compound	space group	system	functional	remark	result
electron-induced ion-pair dissociation of gaseous Si2H3 into SiH⁺ and SiH2⁻	-	parent molecule: disilenyl radical	ωB97M-V//ωB97X-D3(BJ)	not checked against measurements	thermochemical threshold energy at 0 K 9.09 eV
the reaction Rh(CH3CH(CH2)CH3)(CO)2* → Rh(CH3C(CH2)CH3)(CO)2* + H* on Al/Rh-terminated RhAl(110)	-	-	rev-vdW-DF2	this method puts whole depositions too far uphill	reaction energy (each species adsorbed separately) -0.82 eV
tetragonal SnO2 (P42/mnm) with 2.08% of the O atoms replaced by S (1.1×10²¹ cm⁻³)	-	periodic array of neutral dopants, at the undoped r2SCAN lattice, site symmetry m, no spin-orbit coupling	r2SCAN	not checked against measurements; another form is close in energy, and other methods may prefer it	number of free carriers per dopant in the host's bands 0.00
tellurantimony (Sb2Te3)	-	Ru at an interstitial site, Δμi = 0 for all elements, relative to the elemental phases	rev-vdW-DF2 with HSE06 band edges	an unsure finite-size correction; a lower state may be missing; not checked against measurements	formation energy with Fermi level in mid gap 1.50 eV; most stable charge with Fermi level in mid gap -2 e
Pca2₁ Hf0.5Zr0.5O2 with 6.25% Y on cation sites, compensated by vacancies on 1.56% of O sites	-	single-domain (111) epitaxial film at +1% in-plane biaxial strain, single Hf15Zr15Y2O63 SQS, 1 ∥ long axis, 3 ∥ polarization defined relative to the fluorite phase	r2SCAN+rVV10	not checked against measurements	piezoelectric constant e33 -1.27 C/m²; piezoelectric constant e31 -1.57 C/m²; piezoelectric constant e32 -1.61 C/m²; piezoelectric constant e15 -0.23 C/m²; piezoelectric constant e24 0.66 C/m²
gas-phase reaction SbI3 + HF → SbFI2 + HI	-	-	transition-state theory on ωB97M(2)//PBE0-D3(BJ)	not checked against measurements; the barrier from the reactants' complex may be much higher	log10 of the rate per molecule in s⁻¹ under 100 Pa of the co-reactant (200 °C) -5.0; log10 of the rate per molecule in s⁻¹ under 100 Pa of the co-reactant (300 °C) -3.6; log10 of the rate per molecule in s⁻¹ under 100 Pa of the co-reactant (400 °C) -2.5
cyclo-C(CHCH3)CHCHCHCH adsorption structure on Ru(10-11)	-	-	optB88-vdW//rev-vdW-DF2	the same calculation in rev-vdW-DF2 missed its lab check	adsorption energy (negative if bound) -3.73 eV; formation energy (against CH4(g) and H2(g)) 4.49 eV
electron-attachment-induced cleavage of vapor-phase MnO2F into neutral MnO2 and the atomic fluorine anion	-	-	ωB97M-V//ωB97X-D3(BJ)	not checked against measurements; a ground state's spin is unsure	thermochemical threshold energy at 0 K 0.92 eV
conversion of adsorbed CH3CHO and adsorbed oxygen into adsorbed CH3CO and adsorbed OH on Mo(110)	-	-	harmonic transition-state theory on rev-vdW-DF2	this method missed its lab check on barriers; a lower path, on which other bonds change too, may exist	log10 of the forward rate constant in s⁻¹ (200 °C, per site at unit coverages) -2.2; log10 of the forward rate constant in s⁻¹ (300 °C, per site at unit coverages) 0.5; log10 of the forward rate constant in s⁻¹ (400 °C, per site at unit coverages) 2.4; log10 of the backward rate constant in s⁻¹ (300 °C, per site at unit coverages) 5.0
β-Si3N4(0001) with 6.0 NH2 and 6.0 NH per nm²	-	etch step (*N)2(*NH)Si(SH) + H2O(g) → (*N)2(*NH)Si(OH) + H2S(g) (H2O replacing SH), 1.50 nm² cell	r2SCAN+rVV10	-	length of the new Si-O bond in the product 1.64 Å
ZrF4 bulk phase	C2/c	etch reaction ZrF4(s) + 2 CH4(g) → ZrF2(CH3)2(g) + 2 HF(g)	r2SCAN+rVV10	-	overall reaction energy per atom removed 7.46 eV
4-atom Rh cluster on the bare α-MoO3(010) surface	-	most stable structure located, not reacted with the substrate	PBEsol	the same calculation in r2SCAN+rVV10 missed its lab check; an atom lies within the surface	binding energy per atom against isolated adatoms (positive if bound) 0.52 eV; energy per atom relative to the bulk metal 1.92 eV; binding energy per atom against free atoms (positive if bound) 4.75 eV; energy to split into adsorbed clusters of 2 and 2 atoms 0.78 eV
Langmuir–Hinshelwood step Ta(CH3O)* + H* → Ta* + CH3OH* on Si-terminated TaSi2(10-12)	-	-	optB88-vdW//rev-vdW-DF2	this method puts whole depositions too far uphill	reaction energy (each species adsorbed separately) 2.20 eV
two-atom system of uncharged Zn and Kr in free space	-	state: lowest found, energy reference: free atoms	scalar-relativistic PBE0	not checked against measurements	interaction energy (3.25 Å apart) 0.091 eV; interaction energy (3.5 Å apart) 0.037 eV
electron-induced dipolar dissociation of gaseous PH2I into I⁻ and PH2⁺	-	-	CCSD(T)//ωB97X-D3(BJ)	not checked against measurements	thermochemical threshold energy at 0 K 8.91 eV
a-InGaZnO4 model prepared by cooling at 3 K/ps	-	Ga atom (bonded to 4 O; 2.56 Å from the defect) at interstitial H (charge +1; as a hydroxyl; nearest metals Ga at 2.3 Å, Zn at 2.4 Å, Zn at 2.5 Å, Ga at 2.6 Å and Zn at 3.2 Å)	r2SCAN	not checked against measurements; a learned potential made the glass; without the cell's charged background, about 0.2 eV higher per unit of positive charge; with the core hole its sign may differ	initial-state Ga 1s binding-energy shift (relative to its element's mean in the defect-free film) 0.21 eV; initial-state Ga 1s binding-energy shift (relative to the same atom without the defect) 0.07 eV
gas-phase atomization of HfI to Hf + I	-	-	r2SCAN-D4//ωB97X-D3(BJ)	not checked against measurements; includes a large, rough spin-orbit shift; an atom's spin-orbit lowering may be too small	bond dissociation energy at 0 K 3.50 eV
reaction (Cp)* → cyclo[CCHCHCHCH]* + H* on Si-terminated tetragonal MoSi2(112)	-	-	r2SCAN+rVV10//rev-vdW-DF2	the same calculation in rev-vdW-DF2 missed its lab check; the surface itself rearranges	activation barrier from the adsorbed reactant 1.57 eV
tetragonal ZrO2 in P42/nmc with La at 6.25% of the cation sites, compensating O vacancies at 1.56% and non-compensating O vacancies at 3.12% of the O sites	-	zero stress, one Zr30La2O61 special quasirandom structure (SQS)	r2SCAN+rVV10	not checked against measurements	Hill bulk modulus 179 GPa; Hill shear modulus 63 GPa
an O vacancy near the interface of SiO2 on the polar faces of Al0.25Ga0.75N	-	1.0 Å into the amorphous SiO2 from interface 1, the metal face, (0001), of Al0.25Ga0.75N against SiO2, total charge 0, reaction: the O vacancy + H2 → 2 H on its cations	HISS	one path at one site in one model; not checked against measurements	reverse barrier 1.57 eV
gas-phase silylation Sc(MeCp)3 + SiH4 → Sc(MeCp)2(SiH3) + MeCpH	-	MeCpH: 1-methylcyclopentadiene	ωB97X-D3(BJ)	-	reaction entropy at 298 K and 1 bar 69.6 J/(mol K); zero-point contribution to the reaction enthalpy 2.8 kJ/mol
hydroxylated α-quartz SiO2(0001) surface with a geminal silanol density of 9.7 OH/nm²	-	etch step (*O)2SiF2 + HF(g) + H2O(g) → (*O)SiF3 + *OH + H2O(g) (HF breaking the Si-O back bond, with H2O as the proton's relay), surface unit cell of 1.44 nm²	r2SCAN+rVV10	-	length of the new Si-F bond in the product 1.58 Å; length of the new O-H bond in the product 0.97 Å
gas-phase reaction Bi(CF3)3 → Bi(CF3)2 + CF3	-	-	a collision-limit estimate on ωB97M(2)//PBE0-D3(BJ)	not checked against measurements	log10 of an upper bound on the high-pressure rate constant in s⁻¹ (200 °C) -2.4; log10 of an upper bound on the high-pressure rate constant in s⁻¹ (300 °C) 1.4; log10 of an upper bound on the high-pressure rate constant in s⁻¹ (400 °C) 4.1
cyclo[C(CH2)CHCHCHCH] adsorbed on Ni-terminated δ-Ni2Si(100) (axes b < a < c)	-	-	RPBE//rev-vdW-DF2	the same calculation in rev-vdW-DF2 missed its lab check	adsorption energy (negative if bound) -1.33 eV; formation energy (against CH4(g) and H2(g)) 7.11 eV